First-principles data

## Ni2Si (dinickel silicide) [Pnma], Ni vacancy
RPBE + transition-state theory with r2SCAN vibrations results
remark: the same calculation in r2SCAN missed its lab check on diffusion in compounds
log10(D_defect,b / cm² s⁻¹) at 300 °C: -9.4

## single Al adatom on the mixed Al/Zr-terminated (100) surface of L1_2-Al3Zr, ideal cut, lowest-energy termination
r2SCAN + transition-state theory with r2SCAN vibrations results
remark: this method missed its lab check on pure metals' adatoms
lg D_defect (D in cm²/s, 300 °C): -4.9
log10 of the mass-transfer surface diffusivity δs·Ds in cm^3/s at 100 °C, stoichiometric composition: -28.4
log10 of the mass-transfer surface diffusivity δs·Ds in cm^3/s at 300 °C, stoichiometric composition: -21.7
log10 of the mass-transfer surface diffusivity δs·Ds in cm^3/s at 400 °C, stoichiometric composition: -19.8

## NiSi (nickel monosilicide) [Pnma], substitutional Si on the Ni sublattice paired with a single Ni vacancy
RPBE + transition-state theory with r2SCAN vibrations results
remark: the same calculation in r2SCAN missed its lab check on diffusion in compounds; a lower path may exist
log₁₀ of the defect's own diffusivity parallel to a (cm²/s, not multiplied by defect concentration) at 300 °C: -19.1

## intermetallic Al3Li [Pm-3m], Li self-interstitial
r2SCAN + transition-state theory with r2SCAN vibrations results
remark: this method missed its lab check on diffusion in compounds
base-10 logarithm of the defect diffusivity in cm²/s at 300 °C: -4.0

## isolated Ca adatom on I4/mmm-phase Al4Ca(101) with Al surface termination, ideal cut, lowest-energy termination
RPBE + transition-state theory with r2SCAN vibrations results
remark: the same calculation in r2SCAN missed its lab check on pure metals' adatoms; a lower path may exist; this ideal face wouldn't be stable in equilibrium
log10 of the defect diffusion coefficient along [010] in cm²/s at 300 °C: -13.4

## Si adatom on the Si-terminated (211) surface of CuAl2-type Ta2Si, top atoms shifted to the lowest form found in the cut's own cell
r2SCAN + transition-state theory with r2SCAN vibrations results
remark: this method missed its lab check on pure metals' adatoms; a lower path may exist; this form of the face wouldn't be stable in equilibrium
log10 of the single-defect diffusivity transverse to [-111] in cm² s⁻¹ at 300 °C: -17.3

## intermetallic AuAl [P21/m], substitutional Al on the Au sublattice paired with a single Au vacancy, cell with β = 92°
PBEsol + transition-state theory with r2SCAN vibrations results
remark: the same calculation in r2SCAN missed its lab check on diffusion in compounds; a lower path may exist; the path runs obliquely to this direction
decadic logarithm of the defect diffusivity in cm²/s at 300 °C, across (100): -13.7

## intermetallic Al2Sc [Fd-3m], substitutional Sc on the Al sublattice paired with a single Al vacancy
r2SCAN + transition-state theory with r2SCAN vibrations results
remark: this method missed its lab check on diffusion in compounds
base-10 logarithm of the defect diffusivity in cm²/s at 300 °C: -12.7

## HfSi (hafnium monosilicide) [Pnma], Hf vacancy
PBEsol + transition-state theory with r2SCAN vibrations results
remark: the same calculation in r2SCAN missed its lab check on diffusion in compounds
log10(D_defect,b / cm² s⁻¹) at 300 °C: -31.3

## vacant Si site on the Si-terminated (111) facet of OsSi (structure type CsCl), ideal cut, lowest-energy termination
RPBE + transition-state theory with r2SCAN vibrations results
remark: the same calculation in r2SCAN missed its lab check on pure metals' adatoms; this ideal face wouldn't be stable in equilibrium
lg D_defect (D in cm²/s, 300 °C): -5.1
log10 of the mass-transfer surface diffusivity δs·Ds in cm^3/s at 100 °C, stoichiometric composition: -37.6
log10 of the mass-transfer surface diffusivity δs·Ds in cm^3/s at 300 °C, stoichiometric composition: -27.7
log10 of the mass-transfer surface diffusivity δs·Ds in cm^3/s at 400 °C, stoichiometric composition: -25.0

## Ru2Si [Pnma], Ru-Si divacancy
RPBE + transition-state theory with r2SCAN vibrations results
remark: the same calculation in r2SCAN missed its lab check on diffusion in compounds; its lowest form is 2 × Ru vacancy plus Ru on Si's site; a lower path may exist
log10 Dd ∥ c (defect diffusivity in cm²/s, T = 300 °C): -17.7

## silicon vacancy on the silicon-terminated (010) face of C49-type TiSi2, ideal cut, lowest-energy termination
r2SCAN + transition-state theory with r2SCAN vibrations results
remark: this method missed its lab check on pure metals' adatoms; this ideal face wouldn't be stable in equilibrium
log10 of the defect diffusion coefficient along [100] in cm²/s at 300 °C: -7.0
log10 of the surface diffusion coefficient for mass transport times layer thickness, δD_s in cm³/s, at 100 °C along [100] for the stoichiometric crystal: -23.3
log10 of the surface diffusion coefficient for mass transport times layer thickness, δD_s in cm³/s, at 300 °C along [100] for the stoichiometric crystal: -19.3
log10 of the surface diffusion coefficient for mass transport times layer thickness, δD_s in cm³/s, at 400 °C along [100] for the stoichiometric crystal: -18.2

## W adatom on the bcc W(110) surface, ideal cut
PBEsol + transition-state theory with r2SCAN vibrations results
remark: the same calculation in r2SCAN missed its lab check
log10 of the defect diffusion coefficient along [001] in cm²/s at 300 °C: -11.4
log10 of the mass-transfer surface diffusivity δs·Ds in cm^3/s along [001] at 100 °C: -42.0
log10 of the mass-transfer surface diffusivity δs·Ds in cm^3/s along [001] at 300 °C: -30.9
log10 of the mass-transfer surface diffusivity δs·Ds in cm^3/s along [001] at 400 °C: -27.8

## the Pt adatom on Al/Pt-terminated fluorite PtAl2(110), ideal cut
RPBE + transition-state theory with r2SCAN vibrations results
remark: the same calculation in r2SCAN missed its lab check on pure metals' adatoms; this ideal face wouldn't be stable in equilibrium
log10 of the single-defect diffusivity transverse to [-110] in cm² s⁻¹ at 300 °C: -21.5

## the Ca adatom on Ca-terminated CrB-type CaSi(010), ideal cut, lowest-energy termination
r2SCAN + transition-state theory with r2SCAN vibrations results
remark: this method missed its lab check on pure metals' adatoms; uses lower magnetic states in which it wasn't relaxed
log10 of the defect diffusion coefficient along [001] in cm²/s at 300 °C: -6.1
log10 of the surface diffusion coefficient for mass transport times layer thickness, δD_s in cm³/s, at 100 °C along [001] for the stoichiometric crystal: -36.4
log10 of the surface diffusion coefficient for mass transport times layer thickness, δD_s in cm³/s, at 300 °C along [001] for the stoichiometric crystal: -27.0
log10 of the surface diffusion coefficient for mass transport times layer thickness, δD_s in cm³/s, at 400 °C along [001] for the stoichiometric crystal: -24.3

## Ni5Al3 [Cmmm], Al vacancy, with the a axis shorter than b
PBEsol + transition-state theory with r2SCAN vibrations results
remark: the same calculation in r2SCAN missed its lab check on diffusion in compounds
log10 Dd ∥ c (defect diffusivity in cm²/s, T = 300 °C): -14.1